DFT results

At the r²SCAN+SOC level, a neutral Mo-on-W antisite (Mo$_\text{W}$) (site 1 of 3) in MoW$_{7}$ (space group R-3m) (32-site supercell) shows a density of states within about 0.4 eV of the Fermi level of 0.425 states/eV per atom.
At the HSE06 level, CoRuTaTi (space group Pmmm) shows a density of states within about 0.4 eV of the Fermi level of 0.293 states/eV per atom, a spin polarisation near the Fermi level of 41.91 % and a largest spin moment on one atom of 1.848 μB.
At the PBEsol level, substitutional Ru on the Ir site (Ru$_\text{Ir}$) in CrGa$_{2}$Ir (space group Fm-3m) (site fraction 1/8) shows a density of states within about 0.4 eV of the Fermi level of 0.508 states/eV per atom, a spin polarisation near the Fermi level of -26.48 %, a net spin moment of the cell of 23.38 μB and a largest spin moment on one atom of 2.805 μB.
At the optB88-vdW level, substitutional Ga on the Pt site (Ga$_\text{Pt}$) in Al$_{3}$PtY$_{4}$ (space group Pmm2) (site fraction 1/4) shows a density of states within about 0.4 eV of the Fermi level of 0.890 states/eV per atom.
At the PBEsol level, substitutional Pt on the Ir site (Pt$_\text{Ir}$) in Ir$_{2}$O$_{6}$Sr (space group P-31m) (site fraction 1/6) shows a density of states within about 0.4 eV of the Fermi level of 0.672 states/eV per atom, a spin polarisation near the Fermi level of -2.38 % and a largest spin moment on one atom of 0.597 μB.
According to PBEsol, a neutral Ni-site vacancy (V$_\text{Ni}$) (site 1 of 2) in BiInNi$_{2}$O$_{6}$ (space group R3) (40-site supercell) has a density of states within about 0.4 eV of the Fermi level of 0.405 states/eV per atom.
At the r²SCAN+D3(BJ) level, a neutral Ru-site vacancy (V$_\text{Ru}$) (site 1 of 3) in NbRu$_{3}$Ta$_{5}$W$_{3}$ (space group Pm) (24-site supercell) (remark: doubtful: the average over energy may be far from the value at the Fermi level itself, and can even change the other way) shows a density of states within about 0.4 eV of the Fermi level of 0.433 states/eV per atom.
At the TM level, a neutral Co-on-Ta antisite (Co$_\text{Ta}$) in Co$_{2}$NbRu$_{4}$Ta (space group Pmm2) (32-site supercell) shows a density of states within about 0.4 eV of the Fermi level of 1.122 states/eV per atom, a spin polarisation near the Fermi level of -9.89 %, a net spin moment of the cell of 6.48 μB and a largest spin moment on one atom of 1.523 μB.
According to r2SCAN, a neutral Nb-on-Hf antisite (Nb$_\text{Hf}$) in HfMo$_{2}$N$_{4}$Nb (space group P3m1) (32-site supercell) has a density of states within about 0.4 eV of the Fermi level of 0.474 states/eV per atom.
According to HSE06, substitutional Cl on the O site (Cl$_\text{O}$) (site 3 of 3) in Ag$_{9}$Ge$_{2}$IO$_{8}$ (space group C2/m) (site fraction 1/16) has a density of states within about 0.4 eV of the Fermi level of 0.047 states/eV per atom.
At the r²SCAN+rVV10 level, substitutional I on the Te site (I$_\text{Te}$) (site 6 of 7) in SeTe$_{7}$TiZr$_{3}$ (space group P3m1) (site fraction 1/21) shows a density of states within about 0.4 eV of the Fermi level of 0.410 states/eV per atom.
According to HSE06, substitutional Zn on the Pd site (Zn$_\text{Pd}$) (next to 2 Mg, 4 Mn and 6 Pd) in MgMn$_{2}$Pd$_{5}$ (space group C2/m) (site fraction 1/20) has a density of states within about 0.4 eV of the Fermi level of 0.261 states/eV per atom, a net spin moment of the cell of 0.086 μB and a largest spin moment on one atom of 4.434 μB.